Calculated properties

Within transition-state theory on rev-vdW-DF2//r2SCAN+rVV10 (no better than guessing on published processes), the initial uptake of tricarbonyl(trimethylenemethane)ruthenium with no inhibitor on TiSi₂(001) (C54, bare) vs. SiO₂ (amorphous, 4.1 OH/nm²) (p_precursor = 10 Pa) (remark: this method missed its lab check on sticking probabilities; first steps on ideal surfaces, not a film's selectivity; one patch of a glass that a learned potential made; the reference surface relaxed to a lower form; the slab has a lower form; this approach missed its lab check on selectivity; uptake on TiSi2(001) may be too high) is found to have a log10(rate on TiSi₂(001) / rate on SiO₂) at 150 °C of 8.7.